First-principles data

Q: What does HSE06 give for a single germanium vacancy near the boundary between SiO2 and (001) Si0.5Ge0.5 pseudomorphically strained to silicon (distance into Si0.5Ge0.5 from interface 2: 9.1 Å, first coordination shell of 2 Ge and 2 Si) (remark: one site in one model; a nearby site is lower; a lower state of another sort isn't counted; not converged with the cell's size; this method missed its lab check; includes rebonding)?
A: The ε_vert(-1→-2) − E_VBM(Si0.5Ge0.5) is 0.70 eV, the ionic relaxation energy in charge state -2 after a vertical transition from charge state -1 is 0.19 eV, the ε_vert(-2→-1) − E_VBM(Si0.5Ge0.5) is 0.14 eV, the ionic relaxation energy in charge state -1 after a vertical transition from charge state -2 is 0.36 eV and the mass-weighted structural difference between the equilibrium geometries in charge states -1 and -2 is 9.4 amu^½ Å.